{"compound": "potassium beryllium arsenide K₄BeAs₂", "space_group": "R3̄m, no. 166", "system": "Te_As center, 1 of 8 replaced", "method": "PBEsol", "substitutional energy [eV]": -0.08}
{"compound": "Sr4CaO5", "space_group": "I4/m", "system": "Cu substituting for Ca, 1 in 4", "method": "SevenNet-0 (machine-learned potential)", "substitutional energy [eV]": 5.61}
{"compound": "Ti4C3N", "space_group": "Pm-3m", "system": "P substituting for N, 1 in 4", "method": "r²SCAN", "remark": "doubtful", "substitutional energy [eV]": 3.59}
{"compound": "Mn5Si3-type Ti₅Si₃", "system": "Bi_Ti center (8-fold site), 1 of 30 replaced", "method": "r2SCAN+SOC", "remark": "doubtful: it includes the strain energy of another functional's geometry", "substitutional energy [eV]": 5.04}
{"compound": "LaCuIn intermetallic", "space_group": "P31m, no. 157", "system": "Ga_In center, 1 of 9 replaced", "method": "HSE06", "substitutional energy [eV]": 0.10}
{"compound": "CaLa₂Ni₄Ga₂ intermetallic", "space_group": "C2/m, no. 12", "system": "Co_Ni center (4-fold site), 1 of 12 replaced", "method": "PBEsol", "substitutional energy [eV]": 0.55}
{"compound": "MoSi2-type PdTi₂", "space_group": "I4/mmm, no. 139", "system": "Mo_Pd center, 1 of 9 replaced", "method": "PET-OMat-S (machine-learned potential)", "substitutional energy [eV]": 1.01}
{"compound": "Ag3AuSe2", "space_group": "R32", "system": "Cd substituting for Au, 1 in 4", "method": "r²SCAN", "substitutional energy [eV]": 0.41}
{"compound": "zincblende CdSe", "space_group": "F4̄3m, no. 216", "system": "Ti_Cd center, 1 of 16 replaced", "method": "r²SCAN", "substitutional energy [eV]": -0.19}
{"compound": "tantalum niobium molybdenum phosphide Ta₃Nb₂Mo₂P₇", "space_group": "P3m1, no. 156", "system": "Hf_Nb center (site 2 of 2), 1 of 6 replaced", "method": "r²SCAN", "substitutional energy [eV]": -0.21}
{"compound": "barium lanthanum gold telluride BaLaAuTe₃", "space_group": "Cmcm, no. 63", "system": "Co_Au center, 1 of 6 replaced", "method": "PBEsol", "substitutional energy [eV]": 1.21}
{"compound": "bismuth tantalum oxide BiTaO₄", "space_group": "P1̄, no. 2", "system": "Hf_Bi center (site 2 of 2), 1 of 4 replaced", "method": "r2SCAN-L", "remark": "doubtful: it includes the strain energy of another functional's geometry", "substitutional energy [eV]": -4.21}
{"compound": "strontium copper oxide Sr₂CuO₃", "space_group": "Immm, no. 71", "system": "Pt_Cu center, 1 of 5 replaced", "method": "r²SCAN", "substitutional energy [eV]": 0.02}
{"compound": "Mg₆CoSn₂ intermetallic", "space_group": "P6̄2m, no. 189", "system": "Cu_Mg center (13-fold site), 1 of 18 replaced", "method": "r2SCAN+rVV10", "substitutional energy [eV]": 0.79}
{"compound": "mercury molybdenum oxide Hg₂Mo₂O₇", "space_group": "P2/c, no. 13", "system": "Zn_Hg center, 1 of 8 replaced", "method": "PET-OMAD-S (machine-learned potential)", "substitutional energy [eV]": -0.74}
{"compound": "calcium yttrium selenide Ca₆YSe₈", "space_group": "I4/mmm, no. 139", "system": "Cd_Ca center, 1 of 12 replaced", "method": "MACE-MPA-0 (machine-learned potential)", "substitutional energy [eV]": 3.45}
{"compound": "chalcopyrite AlAgSe₂", "space_group": "I4̄2d, no. 122", "system": "P_Se center, 1 of 16 replaced", "method": "r2SCAN+D4", "substitutional energy [eV]": 1.68}
{"compound": "lithium gold oxide Li₅AuO₄", "space_group": "C2/m, no. 12", "system": "S_O center, 1 of 16 replaced", "method": "MACE-MPA-0 (machine-learned potential)", "substitutional energy [eV]": 2.58}
{"compound": "RbAg3Se2", "space_group": "P-3m1", "system": "As substituting for Se, 1 in 12", "method": "LDA", "remark": "doubtful: it includes the strain energy of another functional's geometry", "substitutional energy [eV]": 1.86}
{"compound": "B20 NiSi", "space_group": "P2₁3, no. 198", "system": "Mg_Si center, 1 of 16 replaced", "method": "PBEsol", "substitutional energy [eV]": -0.54}
{"compound": "CoCuAl₂ intermetallic", "space_group": "Fm3̄m, no. 225", "system": "Ni_Cu center, 1 of 8 replaced", "method": "PBEsol", "substitutional energy [eV]": -0.97}
{"compound": "strontium scandium antimonide SrScSb", "space_group": "I4/mmm, no. 139", "system": "Zr_Sc center, 1 of 10 replaced", "method": "r²SCAN", "remark": "doubtful: the cells may be in different spin or electronic states, so their differences needn't come from the stated change", "substitutional energy [eV]": 0.41}
{"compound": "strontium platinum phosphide SrPt₃P", "space_group": "C2/m, no. 12", "system": "La_Sr center, 1 of 6 replaced", "method": "LDA", "remark": "doubtful: it includes the strain energy of another functional's geometry", "substitutional energy [eV]": -1.03}
{"compound": "calcium magnesium phosphide CaMgP", "space_group": "I4/mmm, no. 139", "system": "In_Mg center, 1 of 10 replaced", "method": "LDA", "remark": "doubtful: the cell isn't fully relaxed", "substitutional energy [eV]": 0.36}
{"compound": "Y₂ScGa₉ intermetallic", "space_group": "P4/mmm, no. 123", "system": "Tb_Y center, 1 of 4 replaced", "method": "PBEsol", "substitutional energy [eV]": -0.12}
{"compound": "Sn3O4", "space_group": "P21/c", "system": "Br substituting for O (site 1 of 2), 1 in 16", "method": "rVV10", "substitutional energy [eV]": 3.60}
{"compound": "palladium nickel selenide Pd₃NiSe₆", "space_group": "R3, no. 146", "system": "S_Se center (site 1 of 2), 1 of 24 replaced", "method": "LDA", "remark": "doubtful: it includes the strain energy of another functional's geometry", "substitutional energy [eV]": -0.12}
{"compound": "TaMoFe₄ intermetallic", "space_group": "F4̄3m, no. 216", "system": "Re_Mo center, 1 of 4 replaced", "method": "r2SCAN+rVV10", "remark": "doubtful: it includes the strain energy of another functional's geometry", "substitutional energy [eV]": -0.20}
{"compound": "CaHfPd6", "space_group": "P4/mmm", "system": "Ba substituting for Ca, 1 in 4", "method": "HSE06", "substitutional energy [eV]": 0.74}
{"compound": "tungsten titanium carbide WTi₃C₄", "space_group": "I4/mmm, no. 139", "system": "Re_W center, 1 of 4 replaced", "method": "r2SCAN+SOC", "remark": "doubtful: it includes the strain energy of another functional's geometry", "substitutional energy [eV]": 0.93}
{"compound": "MgZn2S2Te", "space_group": "Imm2", "system": "Li substituting for Mg, 1 in 5", "method": "LDA", "remark": "doubtful: it includes the strain energy of another functional's geometry", "substitutional energy [eV]": 0.31}
{"compound": "CaPdAl₆ intermetallic", "space_group": "P4/mmm, no. 123", "system": "Cu_Pd center, 1 of 4 replaced", "method": "PBEsol", "substitutional energy [eV]": 1.50}